First-principles data

CuSiF6·4H2O (P21/c, No. 14) | r²SCAN+U+rVV10 | mean Bader charge (Cu): 1.38 e | mean Bader charge (H): 0.65 e | mean Bader charge (Si): 3.41 e | mean Bader charge (O): -1.21 e | mean Bader charge (F): -0.86 e
Mn5Rh6As (Immm, No. 71) | r²SCAN | field gradient Vzz (As): -1.11 ×10²¹ V/m² | field gradient's asymmetry (As): 0.24 | quadrupole coupling size (As): 8.36 MHz | highest NQR line (As): 4.22 MHz